First-principles data

- wurtzite CdSe (P63mc) with Ga on 2.78% of the Cd sites (4.9×10²⁰ cm⁻³), periodic array of neutral dopants, at the undoped r2SCAN+rVV10 lattice: r2SCAN (remark: not checked against measurements) spin-orbit correction to the Fermi energy measured from the conduction band minimum of the undoped host with rigid bands at the same electron density 0.002 eV